Computed values

Si: silicon with 1 In and 2 Si added, in charge state +2, structure 366eca; PBEsol; energy from the start -1.42 eV
LaNiGa2 (#63); r²SCAN; formation energy -0.66 eV/atom
ScZrPo2Te2 (#10); r²SCAN+rVV10; volume 31.8 Å³/atom
langbeinite-type Cs2Mg2W3O12; r²SCAN+rVV10; magnetic moment 0.00 μB/atom
Cs2PdPt2S4 (#69); r²SCAN+rVV10; volume 26.1 Å³/atom
PdAg5Cd (#44); r²SCAN; formation energy -0.10 eV/atom
+1%-strained H3CO–Si–Si–CH3 dimer configuration; GGA-PBE; strain and crowding energy 0.21 eV per dimer; ionisation energy 3.60 eV
Lu2OsIr (#225); r²SCAN; magnetic moment 0.00 μB/atom
H3C-Si-Si(O)(O)-OH dimer structure; GGA-PBE; strain and crowding energy 0.58 eV per dimer; ionisation energy 4.21 eV
AlSb:Be (N_Be = 10^18.35 cm⁻³, T_growth = 600 °C, anion share = 0.55); r²SCAN; log10 of the holes per cm³ 18.33; acceptor level 0.0293 eV; supersaturation -0.359 eV
Ba2Pt2Zn (#71); GGA-PBE; volume 26.5 Å³/atom
NaCu2Si (#194); r²SCAN; volume 18.5 Å³/atom